Simulation summary

| formula | space group | theory | result |
|---|---|---|---|
| NbWMo2 | P4/mmm | AM05 | theoretical band gap 0.00 eV |
| monoclinic ordered As2Te2Se0.5S0.5 | P2/m | r2SCAN+rVV10 | average volume per atom 26.1 A^3/atom |